## solid Al2(C12H18N2O2)(Me)4 (C12H18N2O2 has SMILES CC([O-])=CC(C)=NCCN=C(C)C=C(C)[O-]), molecular solid, space group: P-1, formula units per primitive cell: 1
r²SCAN+rVV10//rev-vdW-DF2 results
remark: the same calculation in rev-vdW-DF2 missed its lab check on differences between like compounds; melting and decomposition are ignored; a very soft mode may overstate the entropy and pressure
decadic logarithm of the saturation pressure p_sat in Pa at 25 °C: -8.4
decadic logarithm of the saturation pressure p_sat in Pa at 125 °C: -1.2
decadic logarithm of the saturation pressure p_sat in Pa at 175 °C: 1.1
decadic logarithm of the saturation pressure p_sat in Pa at 225 °C: 3.0
sublimation temperature at 1 Torr vapor pressure: 473 K

## solid Zn2(C6H12NS2)4 (C6H12NS2 has SMILES CCN(C(=S)[S-])C(C)C), 2 formula units per primitive cell of the P21/c molecular crystal
rev-vdW-DF2 results
remark: this method missed its lab check on differences between like compounds; melting and decomposition are ignored; this method overstates metal-organics' vapor pressures, on average over tenfold; this functional's sublimation energies depend on the pseudopotentials
decadic logarithm of the saturation pressure p_sat in Pa at 25 °C: -9.5
decadic logarithm of the saturation pressure p_sat in Pa at 175 °C: -0.1
decadic logarithm of the saturation pressure p_sat in Pa at 225 °C: 1.8
decadic logarithm of the saturation pressure p_sat in Pa at 275 °C: 3.3
sublimation temperature at 1 Torr vapor pressure: 509 K

## Ga(NH3)Cl3(s), molecular crystal, space group Pbca, 8 formula units per primitive cell, hypothetical packing copied from the Al analogue
r²SCAN+rVV10//rev-vdW-DF2 results
remark: the same calculation in rev-vdW-DF2 missed its lab check on differences between like compounds; melting and decomposition are ignored; a free molecule has an imaginary mode
decadic logarithm of the saturation pressure p_sat in Pa at 25 °C: -4.5
decadic logarithm of the saturation pressure p_sat in Pa at 100 °C: -0.7
decadic logarithm of the saturation pressure p_sat in Pa at 150 °C: 1.2
decadic logarithm of the saturation pressure p_sat in Pa at 200 °C: 2.6
sublimation temperature at 1 Torr vapor pressure: 456 K

## TiCl4(s), 4 formula units per primitive cell of the P21/c molecular crystal
rev-vdW-DF2 results
remark: this method missed its lab check on differences between like compounds; melting and decomposition are ignored; this functional's sublimation energies depend on the pseudopotentials
decadic logarithm of the saturation pressure p_sat in Pa at -100 °C: -1.2
decadic logarithm of the saturation pressure p_sat in Pa at -50 °C: 2.1
decadic logarithm of the saturation pressure p_sat in Pa at 0 °C: 4.1
decadic logarithm of the saturation pressure p_sat in Pa at 25 °C: 4.8
sublimation temperature at 1 Torr vapor pressure: 225 K

## solid Zr2(thd)2(OiPr)6, molecular crystal, space group P-1, 1 formula unit per primitive cell, an ordered model of a disordered crystal
r²SCAN-D4//rev-vdW-DF2 results
remark: the same calculation in rev-vdW-DF2 missed its lab check on differences between like compounds; melting and decomposition are ignored; this method overstates metal-organics' vapor pressures, on average over tenfold; a very soft mode may overstate the entropy and pressure
decadic logarithm of the saturation pressure p_sat in Pa at 25 °C: -6.5
decadic logarithm of the saturation pressure p_sat in Pa at 150 °C: 2.0
decadic logarithm of the saturation pressure p_sat in Pa at 200 °C: 4.1
decadic logarithm of the saturation pressure p_sat in Pa at 250 °C: 5.9
sublimation temperature at 1 Torr vapor pressure: 426 K

## solid Ti2(C6H15NSi)2(NMe2)4 (C6H15NSi has SMILES CC(C)(C)[Si](C)(C)[N-2]), molecular crystal, space group P21/c, 2 formula units per primitive cell
r²SCAN-D4//rev-vdW-DF2 results
remark: the same calculation in rev-vdW-DF2 missed its lab check on differences between like compounds; melting and decomposition are ignored; this method overstates metal-organics' vapor pressures, on average over tenfold
decadic logarithm of the saturation pressure p_sat in Pa at 25 °C: -3.5
decadic logarithm of the saturation pressure p_sat in Pa at 125 °C: 2.1
decadic logarithm of the saturation pressure p_sat in Pa at 175 °C: 4.0
decadic logarithm of the saturation pressure p_sat in Pa at 225 °C: 5.5
sublimation temperature at 1 Torr vapor pressure: 398 K

## solid W(C8H10)(CO)3 (C8H10 has SMILES Cc1cccc(C)c1), hypothetical molecular crystal, P21/m, primitive cell containing 2 f.u., structure prototype: the Cr analog
r²SCAN+rVV10//rev-vdW-DF2 results
remark: the same calculation in rev-vdW-DF2 missed its lab check on differences between like compounds; melting and decomposition are ignored
decadic logarithm of the saturation pressure p_sat in Pa at 25 °C: -4.4
decadic logarithm of the saturation pressure p_sat in Pa at 100 °C: -0.3
decadic logarithm of the saturation pressure p_sat in Pa at 150 °C: 1.6
decadic logarithm of the saturation pressure p_sat in Pa at 200 °C: 3.0
sublimation temperature at 1 Torr vapor pressure: 441 K

## solid Al2(dmae)2(Me)4, molecular crystal, space group Pccn, 4 formula units per primitive cell, hypothetical packing copied from the In analogue
PBE0-D4//rev-vdW-DF2 results
remark: the same calculation in rev-vdW-DF2 missed its lab check on differences between like compounds; melting and decomposition are ignored; this method overstates metal-organics' vapor pressures, on average over tenfold
decadic logarithm of the saturation pressure p_sat in Pa at 25 °C: -0.2
decadic logarithm of the saturation pressure p_sat in Pa at 75 °C: 2.3
decadic logarithm of the saturation pressure p_sat in Pa at 125 °C: 4.2
decadic logarithm of the saturation pressure p_sat in Pa at 175 °C: 5.6
sublimation temperature at 1 Torr vapor pressure: 344 K